Calculated properties

CrB-type scandium monosilicide (-1% uniaxial strain along [010]) was studied in DFT-PBEsol, where its lowest optical-branch frequency at the BZ center (negative for an imaginary mode) equals 190.6 1/cm.
NaGaAs in C2/m, #12 was studied in hybrid DFT (HSE06), where its a equals 9.765 Å, its b equals 4.010 Å, its lattice parameter c equals 7.281 Å, its mass density equals 3.962 g cm⁻³, its average nearest-neighbor distance equals 2.661 Å and its β angle of the conventional unit cell equals 99.69 degrees.
Within SevenNet-0 (machine-learned potential), Y3Zn2Si in P4/mmm, #123 is found to have an isotropic shear modulus μ (Hill approximation) of 20.76 GPa, a Young's modulus (Voigt–Reuss–Hill average) of 56.66 GPa, an elastic stiffness coefficient c11 of 90.65 GPa, an elastic stiffness coefficient c12 of 64.91 GPa, an elastic stiffness coefficient c13 of 57.09 GPa and an elastic stiffness coefficient c33 of 89.36 GPa.
CuAl2SbSe2 in I-4m2, #119 was studied in M05-2X, where its calculated smallest valence-to-conduction band gap at the same k-point equals 3.472 eV.
NiAu3 in I4/mmm was studied in DFT-PBEsol, where its phonon-limited in-plane resistivity ρ_ab at 300 K equals 2.802 μΩ·cm, its ρ_c (phonon-limited, 300 K) equals 2.373 μΩ·cm, its electron-phonon coupling strength λ equals 0.097 and its electron mean free path at 300 K equals 35.77 nm.
Ru5Cu3 in P-6m2, #187 (on the lattice of Ru5Pt3) was studied in DFT (r2SCAN), where its resistivity ρ at 300 K equals 18.3 μΩ·cm.
Within DFT (LDA), InAl2As3 in I-4m2, #119 is found to have a calculated smallest valence-to-conduction band gap at the same k-point of 0.829 eV.
Within rVV10, lanthanum(III) iodide in Cmcm, #63 is found to have a V/N of 39.5 Å³/atom.